[r2SCAN with HSE06 band edges] BaClO2Sb in Cmcm, Te substituting for Sb, in the growth that favours it most: midgap formation energy = 1.12 eV
[r2SCAN+U] β-lithium hexafluorotitanate(III), (310) slab, outermost layer Li, subsurface Li2F3, 3 F, Li and LiF2, from the bulk band edges: conduction band minimum below the vacuum level = 2.68 eV
[r2SCAN with HSE06 band edges] FO17Pr5Se3Si2 in P-1, S substituting for F (remark: further charges may be stable): luminescence band width at 300 K for capture of an electron by the defect with charge 0 = 0.70 eV
[DFT-r2SCAN] Ge2Pd2U in I4/mmm, (103) slab, outermost layer Pd, subsurface Ge: work function φ = 4.20 eV
[DFT-r2SCAN] (V0.75Nb0.25)2O5 in C2/c, random-alloy phase: E_form = -2.54 eV per atom
[r2SCAN+U] Mg3VO4 in Cmmm, neutral V vacancy, V-rich: ΔM_net = 1 μB
[r2SCAN+rVV10] HfO3Sn in R-3: exfoliation energy per unit area = 15.0 meV/Å^2, per-atom exfoliation energy = 38 meV per atom, monolayer ionization energy = 5.84 eV
[r2SCAN with HSE06 band edges] Ag2BaF6Pd in C2/m, O substituting for F, site 8j at 0.08 0.26 0.37: number of unpaired electrons in the +1 charge state = 2, number of unpaired electrons in the 0 charge state = 1, number of unpaired electrons in the -1 charge state = 0.00
[DFT-r2SCAN] Ba2MoO5 in P1, (001) surface, ending in O over MoO and, on the other side, ending in O over Ba, O and Ba: mean surface excess energy per unit area = 0.50 J/m², E − E_VBM of occupied surface states = 1.02 eV, mean direction-averaged surface stress (tensile positive) = 0.2 N/m
[DFT-HSE06] ordered ferroelectric hafnium zirconate, interstitial P diffusion, 1- charge state: migration energy (E_m) parallel to [0 0 1] = 0.61 eV
[DFT-HSE06] anatase titanium(IV) oxide, O vacancy neighboring F substituting for O: binding energy E_b (energy released on pairing) for (F_O–V_O)[3+] formed from F_O[+] + V_O[2+] = -0.12 eV
[DFT-HSE06] AgCuTiTe3 in C2/m, (20-1) surface, ending in Te over Te and TiTe, from the bulk band edges: conduction band minimum below the vacuum level = 4.54 eV